Computed values

[transition-state theory on optB88-vdW//r²SCAN+rVV10] amorphous SiO2 with 4.1 OH per 100 Å² of surface, reaction O-H* + MoCl5 → O-MoCl4* + HCl at a full inhibitor layer of trimethoxy(propyl)silane (bound by Si(nPr)(OMe)3 + H* → SiC5H13O2* + CH4O; 2.8 per nm²), less one molecule per cell,, 1.45 nm² supercell, gas pressure 10 Pa (remark: not checked against measurements; one patch of a glass that a learned potential made; the slab has a lower form; with estimated vibrations): base-10 logarithm of the per-site net rate in s⁻¹ at 250 °C, assuming no competing reactions = 1.8, base-10 logarithm of the per-site net rate in s⁻¹ at 400 °C, assuming no competing reactions = 1.2, base-10 logarithm of the per-site net rate in s⁻¹ at 550 °C, assuming no competing reactions = 0.8